Task: estimate the DFT (r2SCAN) result for orthorhombic Ga₂Au₂Ca₅ [Cmce, No. 64].
Answer: colour parameter L* 83, CIELAB a* -1, b* (CIELAB color) 0.00 and chroma C* 1

Q: What does DFT (r2SCAN) give for hexagonal Al₃AuRhNiHf₃ [P6̄, No. 174]?
A: The colour parameter L* is 78, the CIELAB a* is -1, the b* (CIELAB color) is 2 and the chroma C* is 2.

Task: estimate the DFT (r2SCAN) result for tetragonal Al₂RhNi [P4/mmm, No. 123].
Answer: colour parameter L* 73, CIELAB a* 0.00, b* (CIELAB color) 6 and chroma C* 6

Q: What does DFT (r2SCAN) give for AlB2-type ScB2 [P6/mmm]?
A: The colour parameter L* is 69, the CIELAB a* is -4, the b* (CIELAB color) is -4 and the chroma C* is 6.